Task: estimate the GGA-PBEsol result for trigonal Ta3W12MoN24 (tantalum tungsten molybdenum nitride) [P-31m].
Answer: G 193 GPa and Young's modulus 468 GPa

Q: What does r²SCAN+rVV10 give for tetragonal SnYLaBa2OS2 [P4/nmm]?
A: The net spin moment is 0.00 μ_B/atom.

Task: estimate the r²SCAN+rVV10 result for orthorhombic TiHfIn2Ag2S8 [P2221].
Answer: computed smallest direct gap 0.83 eV

Task: estimate the r²SCAN result for tetragonal TiGa2KSbO8 [P42/m].
Answer: mass density 5.15 g/cm3, energy relative to the most stable decomposition products 26 meV/atom and crystal binding energy relative to isolated atoms 5.04 eV atom⁻¹

Task: estimate the r²SCAN result for tetragonal Ti2RuIr2Si2 (titanium ruthenium iridium silicide) [I-42d].
Answer: mass density 10.27 g/cm3 and crystal binding energy relative to isolated atoms 6.59 eV atom⁻¹

Task: estimate the r²SCAN result for CaYAlGeO6 [Ibca].
Answer: G 75 GPa and Young's modulus 193 GPa

Task: estimate the r²SCAN result for rhombohedral ordered Ni4Ga0.5Al0.5 [R-3m].
Answer: net spin moment 0.35 μ_B/atom

Q: What does HSEsol give for triclinic Ta8Cs8Si8PoS39 [P1]?
A: The formation energy per atom is -1.10 eV atom⁻¹.

Task: estimate the HSE result for monoclinic HgAg2GeTe3Se [Cm].
Answer: computed smallest direct gap 0.52 eV and computed Eg (with SOC) 0.35 eV

Task: estimate the r²SCAN result for tetragonal Nb4Hf3Sr2Ba2O15 [P4/mbm].
Answer: mass density 7.45 g/cm3, energy relative to the most stable decomposition products 11 meV/atom, crystal binding energy relative to isolated atoms 6.88 eV atom⁻¹ and electronic DOS g(EF) 0.09 per eV per atom

Task: estimate the r²SCANh result for hexagonal Ca6Cu6BiP5 (calcium copper bismuth phosphide) [P-62m].
Answer: V/N 19.5 Å^3/atom

Task: estimate the r²SCAN+rVV10 result for beta-TiBr3.
Answer: maximum local magnetic moment 0.64 Bohr magnetons, spontaneous magnetization 0.00 T and energy advantage of parallel spin alignment over the best alternative arrangement -91 meV per magnetic atom

Task: estimate the r²SCAN result for rhombohedral ZrSc2NaO2N2 [R-3m] (non-spin-polarized).
Answer: mass density 4.68 g/cm3, crystal binding energy relative to isolated atoms 6.35 eV atom⁻¹ and electronic DOS g(EF) 0.12 per eV per atom

Q: What does G0W0 from r²SCAN give for Tl2CuVSe4 [C2] (start: r²SCAN)?
A: The lowest direct QP gap from one-shot GW starting from r2SCAN is 1.58 eV and the offset of the smallest direct gap above the band gap in G0W0 starting from r2SCAN is 0.40 eV.

Task: estimate the r²SCAN result for the (112) surface of tetragonal TbCoSi3 (terbium cobalt silicide) [I4mm] (non-spin-polarized).
Answer: γ_surf 1.42 J/m²

Q: What does r²SCAN+U give for Cr5O12 [Ia-3d]?
A: The mass density is 3.38 g/cm3 and the energy relative to the most stable decomposition products is 46 meV/atom.

Task: estimate the HSE result for KHf2N3 [P-3m1].
Answer: computed smallest direct gap 3.56 eV and computed Eg (with SOC) 2.70 eV

Task: estimate the r²SCAN+rVV10 result for the (10-11) surface of KXe34F [P-6m2] (remark: perhaps lowered by a distortion).
Answer: γ_surf 0.06 J/m²

Task: estimate the r²SCAN+rVV10 result for the (011) surface of monoclinic Na3SbO4 [P2/c].
Answer: γ_surf 0.86 J/m²

Task: estimate the PBEsol, at the ground state's structure result for trigonal Gd3O(CO3)3(OH) [P31c].
Answer: estimated EC − E_5d(Ce³⁺) 0.84 eV

Q: What does r²SCAN+U give for triclinic AuCu5Ge5BO18 [P1]?
A: The bulk modulus K is 69 GPa.

Q: What does r²SCAN give for triclinic InNbMo2O6 (indium niobium molybdenum oxide) [P-1]?
A: The formation energy per atom is -1.94 eV atom⁻¹.

Q: What does r²SCAN give for rhombohedral LiCuO2 (lithium copper oxide) [R-3m]?
A: The crystal elongation from the Wulff construction is 1, the Wulff shape flatness is 1.03, the area-weighted mean surface energy from the Wulff construction is 0.96 J/m², the 5 nm particle formation energy is -1.188 eV atom⁻¹ and the Wadell sphericity of the Wulff polyhedron is 0.84.

Task: estimate the r²SCAN result for rhombohedral intermetallic Sc3WRu4 [R-3m].
Answer: bulk modulus K 192 GPa